{"formula": "CsHBr2", "sg": "#166", "xc": "HSE06", "calculated band gap [eV]": 5.34}
{"formula": "Zr3TiO8", "sg": "P1", "xc": "r2SCAN, of the electrons alone, at long wavelengths", "refractive index": 2.269, "birefringence": 0.101}
{"formula": "Pt3Nb5", "sg": "#69", "xc": "r2SCAN", "formation energy [eV per atom]": -0.52}
{"formula": "SnTlS", "sg": "#164", "xc": "r2SCAN+rVV10", "volume [Å³ per atom]": 33.4}